First-principles data

We ran r2SCAN with a full core hole on an O atom (neighbours Zn at 1.93 Å (which has 5 O), In at 2.10 Å (6 O), In at 2.12 Å (6 O)) in amorphous In-Ga-Zn-O (In:Ga:Zn = 1:3:2) (quenched structure 3, no defects, broadening of 1 eV, energy axis shifted so the ZnO peak matches experiment) (remark: such values missed their lab check; a learned potential made the glass) and found that its O K-edge XANES onset energy at σ = 0.25 Mb is 531.26 eV, its O K-edge XAS centroid (528–548 eV) is 538.21 eV, its position of the 1st of 4 absorption peaks at the O K edge is 532.7 eV, its O K-edge photoabsorption peak location (no. 2 of 4) is 536.9 eV, its O K-edge photoabsorption peak location (no. 3 of 4) is 539.8 eV and its X-ray absorption peak energy Ep (O K edge, 4th of 4 peaks) is 543.5 eV.